H_i in a-In-Sn-Zn-O (In:Sn:Zn = 1:1:1), sample-averaged, Fermi level at the conduction band minimum (n-type limit), ½H2 reference by DD-PBE0 (remark: a learned potential made the glass; the activation energy is too high, to judge by measurements on In-Ga-Zn oxides) -> E_form,min + E_mig (long-range), charge +1 0.25 eV
H_i in a-In-Si-O (In:Si = 5:1), number of atoms: 155, sample index: 3, Fermi level: CBM, reference: ½H2 by HSE06 (relaxed in HSE06) (remark: a learned potential made the glass; the activation energy is too high, to judge by measurements on In-Ga-Zn oxides) -> E_form,min + E_mig (long-range), charge +1 0.18 eV